MgZr3Ti2 [P4/mmm, No. 123] | HSE06 (remark: doubtful: it includes the strain energy of another functional's geometry) | formation energy: 0.0 eV per atom
CaMg5AlIn [C2/c, No. 15] | r2SCAN | formation energy: -0.1 eV per atom